First-principles data

| Crystal | Symmetry | Case | Functional | Remark | Result |
|---|---|---|---|---|---|
| GaIn3P3Sb | Amm2 | - | SOGGA11 | - | lowest Γ-point phonon frequency excluding acoustic modes (imaginary reported as negative) 26.10 cm-1 |
| C6H5BrN2 | P-1 | - | r2SCAN+D3(BJ) | doubtful | CBM effective mass 6.61 m_0 |
| ScYO4 | Cm | (001)-plane biaxial strain: +1% | PBEsol | - | E(ε) − E(0) 1.649 meV atom⁻¹; mean biaxial stress (tension positive) 2.486 GPa |
| LaCoIn4 | Cmcm | - | SevenNet-l3i5 (machine-learned potential) | - | lowest Γ-point phonon frequency excluding acoustic modes (imaginary reported as negative) 42.73 cm-1 |